{"formula": "adsorbed H2O on Me-amd-precovered (3.1 nm⁻²) Ru(0001)", "case": "1.59 nm² cell, Me-amd: N,N'-dimethylacetamidinate", "xc": "rev-vdW-DF2", "shortest O–Ru bond length between adsorbate and surface [Å]": 2.38, "maximum O–H bond distance in the adsorbate [Å]": 1.00}